{"formula": "barium palladium sulfide (BaPdS2)", "sg": "No. 63", "case": "hole-type charge carriers", "xc": "r2SCAN + SOC", "remark": "The undoped crystal's own electrons and holes change the coefficient by 10 μV/K or more up to 10¹⁸ per cm³ at 300 K, up to 10¹⁹ at 600 K and up to 10²⁰ at 900 K, and the second set's often at heavier doping and lower temperature too. Those values, of which some even have their sign reversed, hang on the gap, and on giving electrons and holes the same relaxation time. r2SCAN usually makes a gap too narrow. HSE06 gives these bands a gap of 1.19 eV", "Seebeck coefficient S at T = 300 K and doping concentration 1e+18 cm⁻³ [μV K⁻¹]": 619, "Seebeck coefficient S at T = 300 K and doping concentration 1e+19 cm⁻³ [μV K⁻¹]": 453, "Seebeck coefficient S at T = 300 K and doping concentration 1e+20 cm⁻³ [μV K⁻¹]": 258, "Seebeck coefficient S at T = 300 K and doping concentration 1e+21 cm⁻³ [μV K⁻¹]": 83}
{"formula": "tantalum nickel sulfide (Ta2Ni3S8)", "sg": "No. 55", "case": "hole-type charge carriers", "xc": "r2SCAN + SOC", "remark": "The undoped crystal's own electrons and holes change the coefficient by 10 μV/K or more up to 10¹⁹ per cm³ at 600 K and up to 10²⁰ at 900 K, and the second set's often at heavier doping and lower temperature too. Those values, of which some even have their sign reversed, hang on the gap, and on giving electrons and holes the same relaxation time. r2SCAN usually makes a gap too narrow. HSE06 gives these bands a gap of 1.08 eV", "Seebeck coefficient S at T = 300 K and doping concentration 1e+18 cm⁻³ [μV K⁻¹]": 665, "Seebeck coefficient S at T = 300 K and doping concentration 1e+19 cm⁻³ [μV K⁻¹]": 467, "Seebeck coefficient S at T = 300 K and doping concentration 1e+20 cm⁻³ [μV K⁻¹]": 272, "Seebeck coefficient S at T = 300 K and doping concentration 1e+21 cm⁻³ [μV K⁻¹]": 92}